DFT results

compound & space group & case & method & remark & result \\
\hline
Pd$_{2}$Rh(0001) slab & P-3m1, #164 & 13.5 Å thin film & PBEsol & - & work function 5.23 eV \\
Cu & Fm-3m & Pd substituting for Cu, 1 in 27 & PBE & doubtful & density of states within about 0.4 eV of the Fermi level 0.279 states/eV per atom \\
FeZr$_{6}$Te$_{2}$ & P-62m, #189 & - & PBEsol & - & formation energy -0.60 eV per atom \\
Al$_{6}$TaTi(010) slab & C2/m, #12 & 7.6 Å thin film & PBE & - & work function 4.08 eV \\